First-principles data

BiGe3O8 [Immm, orthorhombic] / G0W0@r²SCAN / quasiparticle band narrowing at the Fermi energy (G₀W₀ on top of r²SCAN) -12 % / occupied quasiparticle bandwidth from one-shot GW on r2SCAN 12.76 eV / G0W0 quasiparticle weight at the Fermi level (r2SCAN starting point) 0.56
CsIn3F6 [Fm-3m, cubic] / G0W0@r²SCAN / quasiparticle band narrowing at the Fermi energy (G₀W₀ on top of r²SCAN) -4 % / occupied quasiparticle bandwidth from one-shot GW on r2SCAN 1.96 eV / G0W0 quasiparticle weight at the Fermi level (r2SCAN starting point) 0.60
CaIn3F8 [Pm-3m, cubic] / G0W0@r²SCAN / quasiparticle band narrowing at the Fermi energy (G₀W₀ on top of r²SCAN) 4 % / occupied quasiparticle bandwidth from one-shot GW on r2SCAN 2.79 eV / G0W0 quasiparticle weight at the Fermi level (r2SCAN starting point) 0.54
Na3SrTa4O12 [Im-3, cubic] / G0W0@r²SCAN / quasiparticle band narrowing at the Fermi energy (G₀W₀ on top of r²SCAN) 0.00 % / occupied quasiparticle bandwidth from one-shot GW on r2SCAN 0.46 eV / G0W0 quasiparticle weight at the Fermi level (r2SCAN starting point) 0.66
Nb2O3F3 [R-3m, rhombohedral] / G0W0@r²SCAN / quasiparticle band narrowing at the Fermi energy (G₀W₀ on top of r²SCAN) 9 % / occupied quasiparticle bandwidth from one-shot GW on r2SCAN 0.48 eV / G0W0 quasiparticle weight at the Fermi level (r2SCAN starting point) 0.57
Ba2HfTaO6 [Fm-3m, cubic] / G0W0@r²SCAN / quasiparticle band narrowing at the Fermi energy (G₀W₀ on top of r²SCAN) 9 % / occupied quasiparticle bandwidth from one-shot GW on r2SCAN 0.63 eV / G0W0 quasiparticle weight at the Fermi level (r2SCAN starting point) 0.64
Sr2AlSiO6 [Fm-3m] / G0W0@r²SCAN / quasiparticle band narrowing at the Fermi energy (G₀W₀ on top of r²SCAN) 12 % / occupied quasiparticle bandwidth from one-shot GW on r2SCAN 10.15 eV / G0W0 quasiparticle weight at the Fermi level (r2SCAN starting point) 0.49
In3SbTe2 [Immm, orthorhombic] / G0W0@r²SCAN / quasiparticle band narrowing at the Fermi energy (G₀W₀ on top of r²SCAN) 0.00 % / occupied quasiparticle bandwidth from one-shot GW on r2SCAN 7.04 eV / G0W0 quasiparticle weight at the Fermi level (r2SCAN starting point) 0.75
Ba2TiNbO6 [Fm-3m, cubic] / G0W0@r²SCAN / quasiparticle band narrowing at the Fermi energy (G₀W₀ on top of r²SCAN) 6 % / occupied quasiparticle bandwidth from one-shot GW on r2SCAN 0.53 eV / G0W0 quasiparticle weight at the Fermi level (r2SCAN starting point) 0.60
TlBa2PbO6 [C2/m, monoclinic] / G0W0@r²SCAN / quasiparticle band narrowing at the Fermi energy (G₀W₀ on top of r²SCAN) -3 % / occupied quasiparticle bandwidth from one-shot GW on r2SCAN 8.75 eV / G0W0 quasiparticle weight at the Fermi level (r2SCAN starting point) 0.54
Na3CaNb4O12 [Pm] / G0W0@r²SCAN / quasiparticle band narrowing at the Fermi energy (G₀W₀ on top of r²SCAN) 0.00 % / occupied quasiparticle bandwidth from one-shot GW on r2SCAN 0.41 eV / G0W0 quasiparticle weight at the Fermi level (r2SCAN starting point) 0.61
Nb3Te4 [P6_3/m, hexagonal] / G0W0@r²SCAN / quasiparticle band narrowing at the Fermi energy (G₀W₀ on top of r²SCAN) -2 % / occupied quasiparticle bandwidth from one-shot GW on r2SCAN 6.67 eV / G0W0 quasiparticle weight at the Fermi level (r2SCAN starting point) 0.68
K3SrHf2W2O12 [P-4m2, tetragonal] / G0W0@r²SCAN / quasiparticle band narrowing at the Fermi energy (G₀W₀ on top of r²SCAN) 6 % / occupied quasiparticle bandwidth from one-shot GW on r2SCAN 0.33 eV / G0W0 quasiparticle weight at the Fermi level (r2SCAN starting point) 0.59
Rb4Bi4O11F [I4/mmm, tetragonal] / G0W0@r²SCAN / quasiparticle band narrowing at the Fermi energy (G₀W₀ on top of r²SCAN) -26 % / occupied quasiparticle bandwidth from one-shot GW on r2SCAN 12.30 eV / G0W0 quasiparticle weight at the Fermi level (r2SCAN starting point) 0.62
Ta3S2 [Aem2, orthorhombic] / G0W0@r²SCAN / quasiparticle band narrowing at the Fermi energy (G₀W₀ on top of r²SCAN) -5 % / occupied quasiparticle bandwidth from one-shot GW on r2SCAN 7.52 eV / G0W0 quasiparticle weight at the Fermi level (r2SCAN starting point) 0.71
KHg2F6 [R32] / G0W0@r²SCAN / quasiparticle band narrowing at the Fermi energy (G₀W₀ on top of r²SCAN) -4 % / occupied quasiparticle bandwidth from one-shot GW on r2SCAN 6.76 eV / G0W0 quasiparticle weight at the Fermi level (r2SCAN starting point) 0.53
In4O6F [P-43m, cubic] / G0W0@r²SCAN / quasiparticle band narrowing at the Fermi energy (G₀W₀ on top of r²SCAN) 0.00 % / occupied quasiparticle bandwidth from one-shot GW on r2SCAN 7.99 eV / G0W0 quasiparticle weight at the Fermi level (r2SCAN starting point) 0.54
RbBiInCl6 [F-43m, cubic] / G0W0@r²SCAN / quasiparticle band narrowing at the Fermi energy (G₀W₀ on top of r²SCAN) -6 % / occupied quasiparticle bandwidth from one-shot GW on r2SCAN 0.89 eV / G0W0 quasiparticle weight at the Fermi level (r2SCAN starting point) 0.64
Ba2MgTaO6 [Fm-3m] / G0W0@r²SCAN / quasiparticle band narrowing at the Fermi energy (G₀W₀ on top of r²SCAN) 3 % / occupied quasiparticle bandwidth from one-shot GW on r2SCAN 5.50 eV / G0W0 quasiparticle weight at the Fermi level (r2SCAN starting point) 0.45
Ba4Hf3TaO12 [Im-3m, cubic] / G0W0@r²SCAN / quasiparticle band narrowing at the Fermi energy (G₀W₀ on top of r²SCAN) 4 % / occupied quasiparticle bandwidth from one-shot GW on r2SCAN 0.45 eV / G0W0 quasiparticle weight at the Fermi level (r2SCAN starting point) 0.60
TlIn2S4 [I-4] / G0W0@r²SCAN / quasiparticle band narrowing at the Fermi energy (G₀W₀ on top of r²SCAN) -7 % / occupied quasiparticle bandwidth from one-shot GW on r2SCAN 0.99 eV / G0W0 quasiparticle weight at the Fermi level (r2SCAN starting point) 0.58
Sr2GaGeO6 [Fm-3m] / G0W0@r²SCAN / quasiparticle band narrowing at the Fermi energy (G₀W₀ on top of r²SCAN) 8 % / occupied quasiparticle bandwidth from one-shot GW on r2SCAN 10.29 eV / G0W0 quasiparticle weight at the Fermi level (r2SCAN starting point) 0.47
Zr2S3Cl [R-3m, rhombohedral] / G0W0@r²SCAN / quasiparticle band narrowing at the Fermi energy (G₀W₀ on top of r²SCAN) 2 % / occupied quasiparticle bandwidth from one-shot GW on r2SCAN 0.79 eV / G0W0 quasiparticle weight at the Fermi level (r2SCAN starting point) 0.62
LiSb4Se4S4 [F-43m, cubic] / G0W0@r²SCAN / quasiparticle band narrowing at the Fermi energy (G₀W₀ on top of r²SCAN) -1 % / occupied quasiparticle bandwidth from one-shot GW on r2SCAN 6.12 eV / G0W0 quasiparticle weight at the Fermi level (r2SCAN starting point) 0.67
SrCaAlGeO6 [F-43m] / G0W0@r²SCAN / quasiparticle band narrowing at the Fermi energy (G₀W₀ on top of r²SCAN) 12 % / occupied quasiparticle bandwidth from one-shot GW on r2SCAN 7.31 eV / G0W0 quasiparticle weight at the Fermi level (r2SCAN starting point) 0.49
SbS2 [Fd-3m, cubic] / G0W0@r²SCAN / quasiparticle band narrowing at the Fermi energy (G₀W₀ on top of r²SCAN) 0.00 % / occupied quasiparticle bandwidth from one-shot GW on r2SCAN 6.62 eV / G0W0 quasiparticle weight at the Fermi level (r2SCAN starting point) 0.66
Zr3O2 [R-3c] / G0W0@r²SCAN / quasiparticle band narrowing at the Fermi energy (G₀W₀ on top of r²SCAN) 0.00 % / occupied quasiparticle bandwidth from one-shot GW on r2SCAN 3.82 eV / G0W0 quasiparticle weight at the Fermi level (r2SCAN starting point) 0.70
KSrSi2O6 [Fm-3m, cubic] / G0W0@r²SCAN / quasiparticle band narrowing at the Fermi energy (G₀W₀ on top of r²SCAN) 12 % / occupied quasiparticle bandwidth from one-shot GW on r2SCAN 11.86 eV / G0W0 quasiparticle weight at the Fermi level (r2SCAN starting point) 0.49
TlBi2Te3 [P-3m1, trigonal] / G0W0@r²SCAN / quasiparticle band narrowing at the Fermi energy (G₀W₀ on top of r²SCAN) -2 % / occupied quasiparticle bandwidth from one-shot GW on r2SCAN 6.99 eV / G0W0 quasiparticle weight at the Fermi level (r2SCAN starting point) 0.74
ZnGa5O8 [F-43m, cubic] / G0W0@r²SCAN / quasiparticle band narrowing at the Fermi energy (G₀W₀ on top of r²SCAN) -7 % / occupied quasiparticle bandwidth from one-shot GW on r2SCAN 2.79 eV / G0W0 quasiparticle weight at the Fermi level (r2SCAN starting point) 0.64
BaNb3S6 [P-62m, hexagonal] / G0W0@r²SCAN / quasiparticle band narrowing at the Fermi energy (G₀W₀ on top of r²SCAN) -3 % / occupied quasiparticle bandwidth from one-shot GW on r2SCAN 0.79 eV / G0W0 quasiparticle weight at the Fermi level (r2SCAN starting point) 0.60
SrTa2Nb2O6 [P4/mmm] / G0W0@r²SCAN / quasiparticle band narrowing at the Fermi energy (G₀W₀ on top of r²SCAN) -1 % / occupied quasiparticle bandwidth from one-shot GW on r2SCAN 9.40 eV / G0W0 quasiparticle weight at the Fermi level (r2SCAN starting point) 0.66